1. gas-phase dissociative ionization e⁻ + GeMe3(SiMe3) → GeMe3⁺ + SiMe3 + 2 e⁻: PBE0-D3(BJ)//ωB97X-D3(BJ) (remark: not checked against measurements) thermochemical threshold energy at 0 K 9.42 eV